Simulation summary

compound  system  theory  remark  ¹⁷O NMR quadrupolar coupling parameter C_Q [MHz]
a-InGaZnO$_{4}$ obtained at a quenching rate of 3 K ps⁻¹  O atom (bonded to 1 In, 2 Ga and 1 Zn; to 1 In, 1 Ga and 1 Zn without the defect; 3.26 Å from the defect) at interstitial H (charge -1; as a hydroxyl; nearest metals Ga at 2.4 Å, In at 2.7 Å, Ga at 2.7 Å, In at 2.9 Å and Ga at 3.2 Å)  HSE06 on r2SCAN geometries  such values missed their lab check; a learned potential made the glass; it may ionize in a larger cell; metals trap two of the electrons, and in HSE06 such forms are almost never as stable as charge +1  -3.87